Simulation summary

When monoclinic InSe [C2/m] is calculated with PBE+D3(BJ), the lattice constant a is 11.89 Å, the lattice constant b is 4.140 Å, the lattice constant c is 4.504 Å, the density is 6.210 g/cm³, the mean distance to the nearest neighbour is 2.689 Å and the β of the conventional cell is 110.8 °. As measured, InSe (phase not stated) has a density of 5.55 g/cm³.